Formula & Space group & System & Method & Electron affinity [eV] \\
\hline
CsScS2 & P63/mmc, no. 194 & (11-20) facet, 9.6-Å-thick slab & r2SCAN meta-GGA & 2.0 \\